crystal & symmetry & case & theory & remark & result \\
\hline
monoclinic zirconium oxide & - & substitutional Ta on the Zr site paired with a native O interstitial & HSE06 & - & metastable ε(-/0) − E_v 1.84 eV; metastable E_c − ε(-/0) 3.36 eV \\
HfO2 & Pca21 & Ta on Hf's site next to interstitial H & HSE06 & some electrons of Ta_Hf–H_i(-5) may be the host's own & metastable ε(5-/4-) − E_v 5.51 eV; metastable E_c − ε(5-/4-) 0.57 eV \\
InGaZnO4 & P2/m & Al on Ga's site next to a vacancy of In, an ordered alloy & r2SCAN & Al_Ga–v_In(-2) can rearrange into a lower defect; Al_Ga–v_In can rearrange into a lower defect & metastable ε(2-/-) − E_v 0.42 eV \\
beta-gallia & C2/m & substitutional C on the O site paired with substitutional Zr on the Ga site & HSE06 & - & metastable ε(-/0) − E_v 3.04 eV; metastable E_c − ε(-/0) 1.14 eV \\